DFT results

crystal  case  functional  remark  ¹⁷O NMR quadrupolar coupling parameter C_Q [MHz]  electric field gradient asymmetry parameter
amorphous InGaZnO4 of low density (5.24 g/cm³)  O atom (bonded to 1 Ga and 2 Zn; 3.77 Å from the defect) at interstitial H (charge -1; as a hydroxyl; nearest metals Ga at 2.4 Å, Zn at 2.5 Å, Zn at 2.5 Å, In at 2.6 Å and In at 3.1 Å)  r2SCAN meta-GGA  such values missed their lab check; a learned potential made the glass; metals trap two of the electrons, and in HSE06 such forms are almost never as stable as charge +1; includes a lasting rearrangement of the glass  4.39  0.23